DFT results

At the PBEsol on HSE06 geometries level, a Li dopant on a Ga site in hexagonal GaN (charge 0, spin 1, about Cs symmetry, nucleus: Ga with 4 N at 1.94 to 1.95 Å, 3.54 Å from the atom with the most spin) shows a quadrupole coupling eQVzz/h of ⁶⁹Ga of -0.87 MHz and a net spin on the atom (in its Voronoi cell) of -0.001 electrons.